First-principles data

Task: estimate the PBEsol result for monoclinic HfTiO$_4$ (space group C2/m, monoclinic) (+4.5% (001) biaxial strain, out-of-plane dimension fixed).
Answer: mean distance to the nearest neighbour 1.954 Å, shortest distance from Ti to its first shell of neighbours 1.746 Å and longest distance from Ti to its first shell of neighbours 2.096 Å

Q: What does PET-MAD-S 1.6 (machine-learned potential) give for monoclinic SnTi$_2$O$_6$ (space group C2, monoclinic) (+0.5% (001) biaxial strain)?
A: The volume is 18.8 Å³/atom.

Q: What does MACE-MPA-0 (machine-learned potential) give for Fe2CoPd (space group Cmmm) (remark: without LO-TO splitting)?
A: The highest zone-center phonon is 237 cm-1.

Q: What does LDA give for FeNiBP (space group Pm) (at 8 GPa)?
A: The volume is 9.0 Å³/atom.